orthorhombic PbCd4Se5 (Imm2) by HSE -> calculated energy gap 1.90 eV
PrFe2 (Fd-3m) by HSE -> calculated energy gap 0.00 eV
monoclinic Sc3HfZr2Ni6 (C2/m) by PBEsol+DMFT -> max. long-lived d moment (PM state) 0.079 μB, largest instantaneous d-electron local moment 1.039 μB, mass enhancement m*/m 1.154
orthorhombic CeZn2GaAl (Imm2) by PET-OMat-S (machine-learned potential) -> atomic volume 19.2 Å3/atom
hexagonal Zr4InSiC2 (P-6m2) by r²SCAN -> atomic volume 17.3 Å3/atom
delafossite LuAgO2 (R-3m) by HSE06+BSE -> refractive index at λ = 589 nm from the Bethe–Salpeter equation 2.332
orthorhombic Hf2N2Se (Immm) by r²SCAN+D3(BJ) (remark: without LO-TO splitting) -> top zone-centre optical mode 687 cm⁻¹
hexagonal Cu3Sn (P6_3/mmc), +1% biaxial strain in the (0001) plane by r²SCAN -> lowest q = 0 optical phonon frequency ν_opt (minus sign if imaginary) 81.69 cm⁻¹
hexagonal WB4 (P6_3/mmc) by SCAN (remark: doubtful: it includes the strain energy of another functional's geometry) -> formation enthalpy -0.18 eV per atom
tetragonal W2RhAl (I4/mmm) by HSE (remark: without LO-TO splitting) -> top zone-centre optical mode 338 cm⁻¹
Sc2TiN3 (P-3m1), on the lattice of Sc2HfN3 by rMS-RPBEl -> calculated energy gap 0.00 eV
tetragonal AuInSn2 (P4/mmm) by PET-OMat-S (machine-learned potential) -> lowest q = 0 optical phonon frequency ν_opt (minus sign if imaginary) 41.01 cm⁻¹